GW (G0W0@HSE06) gives Ga$_{3}$BP$_{4}$ [R3m] (uniaxial strain ε = -1% along [0001]) a theoretical band gap of 1.8 eV.
PBEsol gives CdZnPb$_{2}$As$_{4}$ [I$\bar{4}$] (with the lattice vectors of CdZnPb$_{2}$Sb$_{4}$) a theoretical band gap of 0.0 eV.